Computed values

compound, space group, theory, result
RuKF₆, No. 148, PBEsol, lowest optical phonon at the zone centre (negative if imaginary) 57.58 cm⁻¹; onset of strong absorption (10 per μm) 3.343 eV; reflectance at 589 nm 8.446 %; refractive index at 589 nm 1.819; extinction coefficient at 589 nm 0.000
ZrCuPO₅, No. 15, MACE-MPA-0 (machine-learned potential), lowest optical phonon at the zone centre (negative if imaginary) -127.9 cm⁻¹